Simulation summary

Within GGA-PBEsol, Re on Ir's site at the 1/2⟨110⟩ 60° dislocation in Ir (Fm-3m) (Burgers vector 1/2⟨110⟩, line along ⟨110⟩, glide plane (111), one defect per 8.1 Å of line) is found to have a d_NN(Re) in the bulk of 2.68 angstrom and a net charge on the rhenium atom from Löwdin population analysis, in the bulk of 0.19 e.